Simulation summary

* MgPt$_{5}$As [P4/mmm, #123], silicon dopant on an arsenic site (Si$_{\mathrm{As}}$), 1 in 4: TPSS density of states within about 0.4 eV of the Fermi level 0.482 states/eV per atom
* Fe$_{6}$Ga$_{2}$N [P4/mmm, #123], vanadium dopant on an iron site (12-fold site), 1 in 24: PBEsol+DMFT largest lasting moment of a d shell in the paramagnet 1.981 μB, largest instantaneous moment of a d shell 2.429 μB
* Ta$_{5}$Mo(110) [P4/mmm, #123], 6.9 Å film: r2SCAN mean distance to the nearest neighbour 2.758 Å, distance between the film's outermost nuclei 4.566 Å, shortest distance between two atoms 2.701 Å
* Mg$_{2}$AgGaS$_{4}$ [I$\bar{4}$2m, #121]: HSE06 computed widest gap near the Fermi level 3.307 eV, computed gap between filled and empty levels 3.307 eV
* Al$_{5}$Sb$_{3}$Te$_{3}$ [Pmm2, #25], neutral tellurium-on-antimony antisite defect (Te$_{\mathrm{Sb}}$) (site 2 of 2), 44-atom cell: HSE06 computed widest gap near the Fermi level 1.383 eV, computed gap between filled and empty levels 0.000 eV
* Sr$_{2}$Rh$_{3}$Sn [R$\bar{3}$m, #166], lead dopant on a tin site (Pb$_{\mathrm{Sn}}$), 1 in 4: r2SCAN+SOC density of states within about 0.4 eV of the Fermi level 0.601 states/eV per atom
* MnSn$_{4}$TeSe$_{4}$ [I4/m, #87]: r2SCAN (remark: doubtful) mean electron mass 0.25 electron masses
* K$_{2}$H$_{2}$SSe [P$\bar{1}$, #2]: MS-B86bl hole mass (harmonic mean over directions) 1.340 m_e
* In$_{2}$Ga$_{3}$AsSb$_{4}$ [Cm, #8], neutral gallium-site vacancy (V$_{\mathrm{Ga}}$) (site 3 of 3), 30-atom cell: r2SCAN (remark: doubtful: the moment doesn't fit the electron count, so bands are partly filled on this k-mesh) net spin moment of the cell 0.558 μB, largest spin moment on one atom 0.077 μB
* MgZn$_{7}$SeTe$_{7}$ [Pmm2, #25]: HSE06 mean distance from Zn to its 4 nearest neighbours 2.648 Å
* Y5Si3 [P63/mcm]: PBEsol density of states within about 0.4 eV of the Fermi level 0.681 states/eV per atom
* Mg$_{3}$Cd$_{3}$SSe$_{5}$ [Cm, #8], bismuth dopant on a magnesium site (Bi$_{\mathrm{Mg}}$) (site 2 of 3), 1 in 9: LDA (remark: doubtful: the moment doesn't fit the electron count, so bands are partly filled on this k-mesh) computed widest gap near the Fermi level 1.374 eV, computed gap between filled and empty levels 0.000 eV
* Au7Al3 [P63mc], Cd substituting for Al, 1 in 12: r2SCAN lattice constant a 8.289 Å, lattice constant c 5.905 Å, mean distance from the doped site to its 8 nearest neighbours 2.834 Å, change in volume per atom 0.611 %
* Ti$_{3}$Ni [Cmcm, #63]: HSE12s computed band gap 0.00 eV
* Ca$_{2}$Pt$_{3}$PdSi$_{4}$ [C222, #21], neutral platinum-site vacancy (V$_{\mathrm{Pt}}$) (5-fold site), 30-atom cell, from the pure elements: SG4 (remark: doubtful: it includes the strain energy of another functional's geometry) defect formation energy 3.27 eV
* NiCuAl2 [Fm-3m]: PBEsol density of states within about 0.4 eV of the Fermi level 0.241 states/eV per atom
* BaMnF$_{4}$(010) [Cmc2$_{1}$, #36], 15.1 Å film: LDA+U (remark: not the ground state) electron affinity 2.00 eV
* Rb$_{2}$CdFCl$_{3}$ [Immm, #71]: PET-MAD-S 1.6 (machine-learned potential) volume 27.5 Å³ per atom
* VRh$_{5}$(010) [Cmmm, #65], 16.9 Å film: r2SCAN surface energy 2.33 J/m²
* Pd5S2 [P-1], neutral Pd vacancy (3-fold site), 28-atom cell, S-rich: PBEsol defect formation energy 0.23 eV
* In$_{6}$AsSb$_{5}$ [P1, #1], cadmium dopant on an indium site (Cd$_{\mathrm{In}}$) (site 3 of 6), 1 in 18: BEEF-vdW (remark: doubtful: it includes the strain energy of another functional's geometry) substitution energy 0.52 eV
* trigonal GeSb$_{4}$Te$_{7}$, manganese dopant on a germanium site (Mn$_{\mathrm{Ge}}$), 1 in 4: LDA net spin moment of the cell 5 μB, largest spin moment on one atom 4.332 μB
* AuAgIn$_{4}$(101) [P4/mmm, #123], 7.6 Å film: PBEsol density of states within about 0.2 eV of the Fermi level 0.477 states/eV per atom
* GaInAs2 [Pmc21], (110) surface, 10.7 Å film: LAK (remark: doubtful: it includes the strain energy of another functional's geometry) surface energy 0.53 J/m²